Computed values

r²SCAN predicts that TiTcSi4 (Cmmm) has an E_form of -0.5 eV atom⁻¹.
r²SCAN+rVV10 gives Cs2PtTe (No. 164) an E_form of -0.7 eV atom⁻¹.
GGA-PBEsol predicts that Ca2N (P-3m1) has an E_form of -0.8 eV atom⁻¹.
r²SCAN+rVV10 gives Cs2AgGaF6 (R-3m) an E_form of -2.7 eV atom⁻¹.